Computed values

Within ωB97X-D3(BJ), the gas-phase protolysis Pt(acac)2 + (CH3)2NNH2 → Pt(CH3N(CH3)NH)(acac) + Hacac (Hacac: acetylacetone (enol), acac: acetylacetonate) is found to have an activation entropy at 298 K and 1 bar relative to the separated reactants on the singlet surface of -175.1 J/(mol K) and a zero-point energy of the singlet transition state relative to the separated reactants of 0.3 kJ/mol. Within rev-vdW-DF2, atomic O on the stepped Ir(211) surface (the most weakly bound atom of an adsorbed layer of 15.1 O atoms/nm² (11 per cell), with the others left on the surface, most stable site) is found to have a perpendicular height of oxygen measured from the outermost atoms of the clean surface of 0.81 Å, a nearest O–Ir separation of 2.01 Å, a distance from O to its nearest O neighbor in the adlayer of 2.68 Å and a Bader charge on O of -0.64 e. a free-standing (010) slab of polar orthorhombic (Pca21) ZrO2 with 2 cation layers (bulk P along [001], 2 surface oxygen per face per 27 Å² cell replaced, each by 2 fluorine atoms) was studied in r2SCAN+rVV10 (remark: not checked against measurements; the bare film is only metastable; it may have no barrier to the lower form; only metastable), where its ionisation potential shift relative to the clean slab (measured from the bulk valence band maximum, averaged over the two faces) equals 2.73 eV. SiH2I2 + SiH(CH3)3 → SiH3I + SiI(CH3)3 (gas-phase ligand exchange) was studied in PW6B95-D3(BJ)//ωB97X-D3(BJ) (remark: not checked against measurements), where its molar reaction enthalpy ΔrH at T = 298 K equals -20.8 kJ/mol. Within r2SCAN+rVV10, the ethanol/Ni(100) adsorption system with a clean substrate surface (coverage 1.04 × 10¹⁴ cm⁻², molecular state) (remark: this method missed its lab check) is found to have an E_slab+ads − E_slab − E_ads,free of -1.15 eV. Within PBE0-D3(BJ)/SMD//B3LYP-D4, acid hydrolysis of the Si–N bond in the silicon nitride cluster model SiF3-NHSiH3 by H3O⁺ in aqueous solution (no additional explicit H2O molecules, 1 mol/L etchant, associative route) (remark: this method missed its lab check; with so few waters the separated reactants lie too high, so the etchant seems too reactive) is found to have a free energy of the pre-reaction complex with respect to the isolated reactants at 25 °C of 11.8 kJ/mol, a ΔG_TS1 relative to the sum of the isolated reactants (Si–O bond making, T = 25 °C) of 22.3 kJ/mol, a free energy of the adduct intermediate relative to the isolated reactants at 25 °C of -15.2 kJ/mol, a ΔG(separated reactants → TS2) for Si–N bond cleavage with transfer of hydrogen at 25 °C of 76.5 kJ/mol and a product-complex free energy at 25 °C, referenced to the free reactants of -81.2 kJ/mol. Within transition-state theory on ωB97M(2)//PBE0-D3(BJ), the gas-phase reaction Rh(iPr-amd)(chd) + H2 → RhH(chd) + HiPr-amd (chd: 1,3-cyclohexadiene, iPr-amd: N,N'-diisopropylacetamidinato) (remark: not checked against measurements; the saddle lies below the separated products; oxidative addition wasn't searched) is found to have a log10 of the reaction frequency per molecule (s⁻¹) in 100 Pa of co-reactant at 400 °C of -1.8. the gas-phase ligand exchange SiCl2(CH2CH3)2 + Zn(C2H5)2 → SiCl(CH2CH3)3 + Zn(C2H5)Cl was studied in ωB97M-V//ωB97X-D3(BJ), where its Eckart tunnelling correction κ for the highest-energy TS at 100 °C equals 1, its Eckart tunnelling correction κ for the highest-energy TS at 200 °C equals 1, its Eckart tunnelling correction κ for the highest-energy TS at 300 °C equals 1 and its Eckart tunnelling correction κ for the highest-energy TS at 400 °C equals 1.